{"compound": "NaRb₂TlF₆", "space_group": "R3̄", "system": "-1.5% equibiaxial strain in (0001)", "method": "TM", "energy relative to the unstrained cell [meV/atom]": 2.112, "mean in-plane stress, positive in tension [GPa]": -1.002}
{"compound": "Cu₂InGaS₄", "space_group": "I4̄", "system": "under uniaxial strain of +1.5% in the [110] direction", "method": "LDA", "energy relative to the unstrained cell [meV/atom]": 1.226, "uniaxial stress, positive in tension [GPa]": 1.375}
{"compound": "Cu3Au-type VPt₃", "system": "under uniaxial strain of +1% in the [111] direction", "method": "PET-OMat-S (machine-learned potential)", "energy relative to the unstrained cell [meV/atom]": 1.380, "uniaxial stress, positive in tension [GPa]": 2.970}
{"compound": "Mg₂Cd₃S₄Se", "space_group": "Imm2", "system": "-0.75% equibiaxial strain in (001)", "method": "PET-OMAD-S (machine-learned potential)", "energy relative to the unstrained cell [meV/atom]": 0.391, "mean in-plane stress, positive in tension [GPa]": -0.344}